Calculated properties

At the DFT-PBE level, Ho3Co2Ga6 in Pmmn shows a lattice constant a of 5.544 angstrom, a length of lattice vector b of 9.016 angstrom and a unit-cell edge length c of 7.941 angstrom.
At the HSE06@PBE level, ReNCl4 in I4 (+1.6% [001] uniaxial strain) shows a computed minimum direct band gap of 2.293 eV.
At the DFT-PBEsol level, Ti2SrBaO6 in Fm-3m (under biaxial strain of -1.5% in the (111) plane) shows a lattice constant a of 7.831 angstrom, a density of 5.765 g/cm3, an average nearest-neighbor distance of 2.115 angstrom, a distance from strontium to the closest atom in its first coordination shell of 2.746 angstrom, a longest center-to-vertex distance in the Sr coordination polyhedron of 2.791 angstrom and a perpendicular strain ε⊥ along the (111) normal of 0.938 %.
At the AM05 level, PbBeSSe in R3m (remark: doubtful: it relaxed to a cell whose proportions differ from the given one's by over 8%; without LO-TO splitting) shows an ω_max(Γ) of 545 cm^-1.
According to PET-MAD-S 1.6 (machine-learned potential), ordered Mg0.5Zn0.5O in Cm (+4.5% [010] uniaxial strain) has a mean atomic volume of 11.9 A^3/atom.
According to SCAN, rutile-type IrO2 has an electronic density of states near the Fermi level (within about 0.2 eV) of 0.467 states/eV per atom.
At the DFT-PBEsol level, ordered In0.8Al0.2As in R3m shows a Voigt–Reuss–Hill shear modulus of 28.12 GPa, an E_VRH of 72.63 GPa, a C11 of 100.9 GPa, a C12 of 39.72 GPa, a C13 of 33.06 GPa and a C33 of 109.2 GPa.
At the GFN1-xTB (tight binding) level, B3N2P in Imm2 shows a transverse wave speed cT in a polycrystalline solid of 8.417 km/s and a Debye temperature from elastic wave velocities of 1392 K.
According to PBE+U, KLiMnF4 in P63 has a mean atomic volume of 18.2 A^3/atom.
According to MACE-MPA-0 (machine-learned potential), Ta2O5 in Cm (+1.5% shear, axes [010] and [001]) has a strain energy Es of 0.455 meV/atom and a tangential stress of 0.755 GPa.
According to vdW-DF-C09, Nb7HfN8 in Pmmm has a mean atomic volume of 10.7 A^3/atom.
At the DFT-PBEsol level, Al2Zr5C3 in R-3m (under biaxial strain of +1% in the (0001) plane) shows a computed bandgap energy of 0.00 eV.